{"formula": "gaseous TeCl(OSiMe3)", "case": "name: chloro(trimethylsiloxo)tellurium", "xc": "ωB97M-V//ωB97X-D3(BJ)", "Te 5p share of the orbital emptied by vertical ionization [%]": 80, "Cl 3p share of the orbital emptied by vertical ionization [%]": 10, "O 2p share of the orbital emptied by vertical ionization [%]": 8, "root-mean-square radius of the orbital emptied by vertical ionization [Å]": 1.8}